Calculated properties

According to optB88-vdW//rev-vdW-DF2, atomic H adsorbed on Rh(211) precovered with 10.1 H per nm² (1.78 nm² cell) (remark: the same calculation in rev-vdW-DF2 missed its lab check on clean surfaces; the clean surface's cell may differ in width) has a weakening of adsorption relative to the clean surface (positive if weaker) of 0.18 eV.
At the ωB97X-D3(BJ) level, the reactant complex of the gas-phase abstraction Zr(N(CH3)2)4 + H → Zr(CH3NCH2)(N(CH3)2)3 + H2 (doublet) shows a length of the C–H bond that is cleaved in the reaction of 1.10 Å, a MBO(C–H) for the bond broken during the reaction of 0.95, an internuclear distance R(H–H) of the bond created by the reaction of 2.58 Å and a H–H Mayer bond order (bond formed in the reaction) of 0.00.
According to rev-vdW-DF2, the reaction Si₂H₆* → 2 SiH₃* on Co/Si-terminated CoSi(100) precovered with 3.4 CO per nm² (in-plane cell area 1.17 nm²) (remark: this method missed its lab check on clean surfaces' barriers) has an Ea,rev (from separately adsorbed products) of 0.95 eV and an Ea,app (from the gas-phase reactant) of -1.78 eV.
At the HSE level, Ti in an interstitial position in Si₂CN₄ in Aea2 (remark: a lower state may be missing; this method missed its lab check) shows a max. stable charge state q of 3 e.
According to rev-vdW-DF2, the reaction HfCp(NH)Cl2* → HfCpCl2* + NH* on Hf/N-terminated HfN(100) has a Hf-N bond length in the transition state (breaking bond) of 2.94 Å, a rigid-slab imaginary frequency at the first-order saddle point, given as a positive number of 75 cm⁻¹, a Bader charge on the adsorbate in the transition state (net) of -1.41 e and a ZPE(TS) − ZPE(reactant state) of -0.03 eV.
According to r2SCAN+rVV10, the reaction N-Al(NH2)(OiPr)* + NH3 → N-Al(NH2)2* + iPrOH (co-reactant's ligand exchange; following N-H* + AlMe2(OiPr) → N-AlMe(OiPr)* + CH4 and then N-AlMe(OiPr)* + NH3 → N-Al(NH2)(OiPr)* + CH4; the grafted Al is bonded to one N and two NH2 of the surface) on β-Si₃N₄(0001) (NH₂: 6.0/nm², NH: 6.0/nm²) (in-plane supercell area of 1.50 nm²) (remark: not checked against measurements) has a ΔE from infinitely separated reactants to infinitely separated products of 1.05 eV, an E_rxn at the preferred site among those considered (non-interacting reactants to non-interacting products) of 0.82 eV, a pre-desorption reaction energy E_rxn (vs. separated reactants) of 0.24 eV and a desorption energy E_des of the gaseous product of 0.81 eV.
At the ωB97M-V/SMD//B3LYP-D4 level, the aqueous cleavage of the Y-O bond of YCl2(H2O)-OY(OH)2(H2O) (a cluster model of Y2O3) by OH⁻ (3 further explicit waters, etchant at 1 mol/L, hydrolysis) (remark: this method missed its lab check; the metal has fewer neighbors than in many solids, so may react far more easily than its film; the metal may hold too few waters; ωB97M-V's barriers on metals are below measured ones; forms with a further bridge, which can be much lower, were left out) shows a maximum Gibbs energy rise from the reactants or any minimum to a later transition state at 25 °C of 48.1 kJ/mol and a log₁₀(k_TST/s⁻¹) per bond (25 °C, [etchant] = 1 M) of 4.4.
At the RPBE//rev-vdW-DF2 level, the decomposition of Al(C₂H₅)₃* to Al(C₂H₅)₂* + C₂H₅* on the (110) face of IrAl terminated by both aluminum and iridium and carrying 3.9 Al adatoms per square nanometer (in-plane cell area 1.02 nm²) (remark: no saddle was found on the path; a reactant or product has no intact minimum) shows a peak energy of the proposed reaction pathway with respect to the gaseous reactant of -0.91 eV.
At the ωB97M-V/C-PCM//B3LYP-D4 level, Ge–O bond cleavage in Ge(OH)₃-OGe(OH)₃ (a cluster model of GeO₂) by H₃PO₄ in aqueous solution (2 added explicit waters, c(etchant) = 1 mol/L, along the associative path) (remark: this method missed its lab check) shows a maximum Gibbs energy rise from the reactants or any minimum to a later transition state at 25 °C of 33.1 kJ/mol and a log₁₀(k_TST/s⁻¹) per bond (25 °C, [etchant] = 1 M) of 7.0.
According to HSE, Pt on Si's site near the interface of pseudomorphic Si0.75Ge0.25 on Si(001) (in Si₀.₇₅Ge₀.₂₅, 2.1 Å from interface 1, bonded to 4 Si atoms) (remark: one site in one model; one charge is only metastable) has an optical (vertical) defect level for charge +1 → 0, referenced to the valence band edge of Si₀.₇₅Ge₀.₂₅ of 0.11 eV, a reorganisation energy released in charge state 0 after vertical charge transition from +1 of 0.12 eV and a mass-weighted distortion ΔQ (+1/0) of 1.7 amu^½ Å.
At the r²SCAN level, Rh dissolved in HfB₂ in P6/mmm (chemical potentials bounded by the elemental phases or spontaneous vacancy formation, competing compounds not considered) (remark: this method missed its lab check; may not be converged with the cell's size; this route is in doubt) shows an equilibrium activation energy Q for diffusion via Hf vacancies in the Hf-rich limit, measured from its lowest-energy site of 11.22 eV and a B-rich equilibrium activation enthalpy of diffusion via V_Hf, with its most stable site as the zero of energy of 5.90 eV.
According to r²SCAN, the W_Ru-C_i pair in Ru in P6₃/mmc (cell with 96 lattice sites, defect–defect distance 2.07 Å, 4 bridging host atoms, C 5-fold coordinated to Ru) has a shortest carbon-ruthenium distance of 1.96 Å.